transition-state theory on r2SCAN+rVV10 run on OH-terminated a-MoO₃ (4.1 OH/nm²) as a model for molybdenum native oxide, reaction O-H* + Hf(NMe2)4 → O-Hf(NMe2)3* + HNMe2 (Hf(NMe2)4 = tetrakis(dimethylamido)hafnium) at a full inhibitor layer of (dimethylamino)trimethylsilane (bound by SiMe3(NMe2) + H* → SiC3H9* + C2H7N; 2.7 per nm²), less one molecule per cell,, 1.46 nm² cell, gas at 10 Pa (remark: not checked against measurements; from a constrained structure, not a true saddle; one patch of a glass that a learned potential made; the true top may be higher; with estimated vibrations) finished: Arrhenius activation energy at 250 °C, relative to the adsorbed state = 0.65 eV, base-10 logarithm of the Arrhenius A factor for reaction from the adsorbed precursor state in s⁻¹ at 250 °C = 12.6, log10 of the rate constant from the adsorbed state in s⁻¹ at 250 °C = 6.4, base-10 logarithm of the reverse rate coefficient in s⁻¹ at 250 °C = 5.0, log10 of the reactive uptake coefficient at 250 °C = -0.2